Simulation summary

the study of a defect in HSE06 (in r²SCAN's lattice) predicts that Sn on La's site in La10Bi8O27 (P1) has a defect's deepest level by HSE06, from the nearer band edge of 0.34 eV and a Sn's donor level below the conduction-band bottom, by HSE06 of 0.34 eV.
a hydrogen-like model (on r²SCAN's band mass) predicts that La on Cd's site in Cd5ZnO6 (C2/m) (remark: a hydrogen-like estimate) has a defect's deepest level by HSE06, from the nearer band edge of 0.00 eV and a La's donor level below the conduction-band bottom, by HSE06 of 0.00 eV.